Calculated properties

Within HSE06-D3(BJ)//r2SCAN+rVV10, the reaction Hf* + 4 F* + C2H6(g) → Hf vacancy + HfF3(C2H5)(g) + HF(g) at a top Hf atom (originally bonded to 6 F; already out on the surface, 6.3 Å from its lattice site) on fluorinated monoclinic HfO2(-111), with 18.3 F per nm² (in a rebuilt form of the surface, 1.31 nm² cell) (remark: r2SCAN+rVV10 missed its lab check on which materials etch; the surface has many rebuilt forms, and lower ones may exist; the surface is metastable, as it has a lower form) is found to have an overall reaction energy per atom removed of 4.70 eV.
Within PBEsol on rescaled r2SCAN geometries, a free-standing wire, 1.03 nm across and running along [2-1-10], of Ti [P63/mmc] (14 atoms per unit cell) (remark: a lower magnetic state may have been missed) is found to have a largest local magnetic moment on any atom of 0.72 Bohr magnetons, a lowest site magnetic moment (largest moment taken as positive) of -0.34 Bohr magnetons and a net total of the atom-resolved magnetic moments (14-atom cell) of 2.79 Bohr magnetons.
the decomposition of surface-bound CF3CHO to surface-bound CF3CO and hydrogen adatom on Rh(100) was studied in rev-vdW-DF2 (remark: this method missed its lab check), where its activation energy (E_a) relative to the adsorbed reactant state equals 0.10 eV and its apparent activation energy relative to the gas-phase reactant equals -1.42 eV.
Within PBEsol on HSE06 geometries, a Va(As)-Ga(As) pair in GaAs (charge 0, spin 1/2, about C1 symmetry, nucleus: Ga with 4 Ga at 2.41 to 2.58 Å, part of the defect and with the most spin) (remark: the isotropic part lacks core polarization) is found to have a Fermi contact term for ⁶⁹Ga of -3.33 MHz and an axial hyperfine coupling constant b of ⁶⁹Ga (with A∥ = a + 2b) of 57.8 MHz.